{"compound": "a-SiO2 (4.1 OH/nm²)", "system": "reaction O-H* + Ru(EtCp)2 → O-Ru(EtCp)* + EtCpH (Ru(EtCp)2 = bis(ethylcyclopentadienyl)ruthenium) at a full inhibitor layer of pivalic acid (bound by tBuCOOH + OH* → C5H9O2* + H2O; 2.8 per nm²), less one molecule per cell,, 1.45 nm² supercell, gas pressure 10 Pa", "method": "transition-state theory on HSE06-D3(BJ)//r2SCAN+rVV10", "remark": "not checked against measurements; an unconfirmed saddle; one patch of a glass that a learned potential made; the separated products may be too high; the slab has a lower form; with estimated vibrations", "log10 of the net rate per site in s⁻¹, ignoring competing reactions (150 °C)": -21.5, "log10 of the net rate per site in s⁻¹, ignoring competing reactions (250 °C)": -17.2, "log10 of the net rate per site in s⁻¹, ignoring competing reactions (350 °C)": -14.5}